Calculated properties

## Hf26N35 (C2/m, No. 12)
r2SCAN meta-GGA results
formation enthalpy: -1.8 eV per atom

## Ba3TiCo11As36 (P-3, No. 147)
r2SCAN meta-GGA results
remark: the magnetic order is undecided
magnetic moment per atom: 0.1 Bohr magnetons per atom

## Zn3WO6 (C2/c, No. 15)
r2SCAN+rVV10 results
bulk modulus: 145 GPa

## RbNaCa2Re2O10 (P4/nmm, No. 129)
r2SCAN meta-GGA results
magnetic moment per atom: 0.0 Bohr magnetons per atom

## rhombohedral alite (Ca3SiO5), (10-14) face
r2SCAN meta-GGA results
E_surf: 1.2 J/m2

## Sr3Al10Si2(101) surface (I4/mmm, No. 139)
r2SCAN meta-GGA results
E_surf: 0.8 J/m2

## FeNi2Pd3 (Cmmm)
r2SCAN meta-GGA results
magnetic moment per atom: 1.0 Bohr magnetons per atom

## Ta5Ni6Sn6 (Cm, No. 8)
r2SCAN meta-GGA results
bulk modulus: 149 GPa

## Ba32Y15IrO48F16 (Cm, No. 8)
r2SCAN meta-GGA results
density: 5.61 g cm⁻³
energy relative to competing phases: 13 meV per atom
E_coh per atom: 5.95 eV per atom

## Zr5Sb4 (P63/mcm, No. 193)
r2SCAN meta-GGA results
V/N: 22 Å3/atom

## MnFeOs2 (Cmcm, No. 63)
r2SCAN meta-GGA results
density: 15.61 g cm⁻³
energy relative to competing phases: 50 meV per atom
E_coh per atom: 6.04 eV per atom
Fermi-level density of states: 0.57 per eV per atom

## CaBi2Ta2O9(100) surface (Cmc21, No. 36)
r2SCAN meta-GGA results
E_surf: 0.8 J/m2

## Na2LaNdTe4 (Cm)
r2SCAN meta-GGA results
density: 5.12 g cm⁻³
energy relative to competing phases: 26 meV per atom

## KMg2PTe (C2/m, No. 12)
r2SCAN meta-GGA results
density: 2.88 g cm⁻³
energy relative to competing phases: 48 meV per atom
E_coh per atom: 2.97 eV per atom

## PbSc2Se4 (Pnma, No. 62)
r2SCAN+rVV10 results
bulk modulus: 63 GPa

## ZrFeP(11-21) surface (P-62m, No. 189)
RPBE results
remark: on the ZrP side of (11−21), next to Fe and Zr
activation barrier Ea for dissociating gaseous N2 on the surface, calculated with the RPBE functional: 0.49 eV
dissociation barrier of adsorbed N2 (RPBE): 1.03 eV
ETS for N2 dissociation in RPBE: 0.49 eV
DFT-RPBE energy of side-by-side N2 dissociation products: -0.98 eV